First-principles data

Pt4HfSe10 [P-3m1, no. 164] was studied in LDA, where its density of states within about 0.4 eV of the Fermi level equals 0.239 states/eV per atom. A neutral missing N atom (v_N) (next to 3 Sc and 3 Y) in InSc5Y2N8 [C2/m, no. 12] (32-atom cell, from the pure elements) was studied in r²SCAN, where its defect formation energy equals 4.11 eV. Ge incorporated on the Sb sublattice (Ge_Sb) in La3SbO3 [C2/m, no. 12] (25% Ge) was studied in r²SCAN (remark: doubtful), where its net spin moment of the cell equals 0.333 μB and its largest spin moment on one atom equals 0.117 μB. MgZnW2N4 [Imm2] was studied in PET-OMAD-S (machine-learned potential), where its transverse speed of sound in a polycrystal equals 3.706 km/s and its elastic Debye temperature equals 574.4 K. Within MS1, Zn3HgBe2S6 [C2, no. 5] is found to have a theoretical band gap of 2.47 eV. MnScGe [P4/nmm, no. 129] was studied in LDA, where its density of states within about 0.4 eV of the Fermi level equals 0.874 states/eV per atom, its spin polarisation near the Fermi level equals -4.76 % and its largest spin moment on one atom equals 1.945 μB. Within r²SCAN, Mn incorporated on the Ir sublattice (Mn_Ir) in iridium dioxide (IrO2) [P42/mnm, no. 136] (1 in 8) is found to have a lattice constant a of 4.481 Å, a lattice constant c of 3.124 Å, a mean distance from the doped site to its 6 nearest neighbours of 1.921 Å and a change in volume per atom of -1.460 %. Bi2PdZr6 [P31m, no. 157] was studied in PBEsol, where its density of states within about 0.4 eV of the Fermi level equals 0.773 states/eV per atom. Within LDA, a 2D slab of Sn5S8Se2 [C2/m, no. 12] (2 layers) is found to have an electron affinity of 5.51 eV. Pb substituting for Mn (site 2 of 2) in CrMn3S6 [R-3] (1 in 9) was studied in r2SCAN+rVV10 (remark: doubtful: it includes the strain energy of another functional's geometry), where its substitution energy equals 2.36 eV. When ZnTe (F-43m) is measured, the electron mass is 0.12 m_e (weighted average over directions). ZnTe [R-3m] was studied in GLLB-SC, where its mean electron mass equals 0.14 m_e. PdHf4 (110) [I4/mmm, no. 139] (9.0 Å film) was studied in MVS, where its theoretical band gap equals 0.00 eV. Within PBEsol, Mn substituting for Fe in Fe4PtPd [F-43m] (1 in 16) is found to have a substitution energy of 0.21 eV. Within PBEsol, Ga3Al3NP3As2 [Pm, no. 6] is found to have an energy of mixing from Ga6NP3As2 and Al6NP3As2 in the Pm structure of 12.45 meV/atom. Within r²SCAN, FeCoScGe2 (100) [I-4m2, no. 119] (7.7 Å film) is found to have a density of states within about 0.2 eV of the Fermi level of 0.512 states/eV per atom, a spin polarisation near the Fermi level of -12.57 % and a largest spin moment on one atom of 2.827 μB. Within r²SCAN, Ga2RuFeIn2 [Amm2, no. 38] (remark: doubtful: it includes the strain energy of another functional's geometry) is found to have an energy of mixing from InRuGa and InFeGa in the Cmcm structure of 22.93 meV/atom. Within HSE06, a neutral missing Ni atom (v_Ni) (next to 4 Fe, 2 Ni, 2 Pd and 4 Pt) in Ni4PdPt4Fe3 [Pm, no. 6] (24-atom cell) is found to have a density of states within about 0.4 eV of the Fermi level of 0.293 states/eV per atom, a spin polarisation near the Fermi level of -28.72 %, a net spin moment of the cell of 31.76 μB and a largest spin moment on one atom of 3.704 μB. Within r²SCAN, Mg incorporated on the Sc sublattice (Mg_Sc) in Al2ScYN4 [P2/m, no. 10] (1 in 4) is found to have a theoretical widest gap near the Fermi level of 1.321 eV and a theoretical gap between filled and empty levels of 0.000 eV. Within r²SCAN, P incorporated on the Te sublattice (P_Te) (next to 6 Pb) in CdPb2SeTe2 [P3m1, no. 156] (1 in 8) is found to have a lattice constant a of 4.390 Å, a lattice constant c of 10.71 Å, a mean distance from the doped site to its 6 nearest neighbours of 2.963 Å and a change in volume per atom of -2.731 %. PdPt2Ta (100) [Pmmn, no. 59] (13.6 Å film) was studied in r²SCAN, where its mean distance to the nearest neighbour equals 2.701 Å, its distance between the film's outermost nuclei equals 11.60 Å and its shortest distance between two atoms equals 2.629 Å. A neutral missing Hf atom (v_Hf) (14-fold site) in PdMo2Hf3 [Cmmm, no. 65] (24-atom cell, from the pure elements) was studied in PBEsol, where its defect formation energy equals 4.39 eV. Within rVV10, a 2D slab of OsKOBr4 [C2/m, no. 12] (1 layer) is found to have an energy of formation of -1.01 eV/atom. Within PBEsol, a neutral missing In atom (v_In) in InPdU [P31m, no. 157] (27-atom cell, from the pure elements) is found to have a defect formation energy of 2.06 eV. PtRb2H6 [Fm-3m, no. 225] was studied in DD-RSH-CAM, where its theoretical widest gap near the Fermi level equals 6.646 eV and its theoretical gap between filled and empty levels equals 6.646 eV. Cu2UGe2 (100) [I4/mmm, no. 139] (4.0 Å film) was studied in PBEsol+SOC, where its density of states within about 0.2 eV of the Fermi level equals 1.500 states/eV per atom, its largest spin moment on one atom equals 2.109 μB and its largest orbital moment on one atom, in size equals 2.861 μB. A neutral missing La atom (v_La) (6-fold site) in La8As3P3N [R-3m, no. 166] (30-atom cell) was studied in BLYP, where its density of states within about 0.4 eV of the Fermi level equals 0.406 states/eV per atom. NbTa2Hf2C5 (110) [I4/mmm, no. 139] (9.0 Å film) was studied in HSE06, where its density of states within about 0.2 eV of the Fermi level equals 0.166 states/eV per atom. Within GAM, a (110) slab of GaZnSc2 (about 9 Å thick, with Au for the outermost Ga) is found to have a density of states within about 0.2 eV of the Fermi level of 0.841 states/eV per atom. Within HSE06, AlPd2Pt (101) [I4/mcm, no. 140] (6.7 Å film) is found to have a density of states within about 0.2 eV of the Fermi level of 0.381 states/eV per atom. Within optB88-vdW, neutral H in an interstitial position (H_i) in Nb2Ta4HfC7 [P-1, no. 2] (28-atom cell) is found to have a density of states within about 0.4 eV of the Fermi level of 0.280 states/eV per atom. Zr4SiGeAs2Te4 [I-42m, no. 121] was studied in BEEF-vdW (remark: doubtful: it includes the strain energy of another functional's geometry), where its energy of formation equals -0.76 eV/atom. CaIrO4 [P21/c] was studied in r²SCAN, where its lattice constant a equals 5.401 Å, its lattice constant b equals 5.144 Å and its lattice constant c equals 5.119 Å.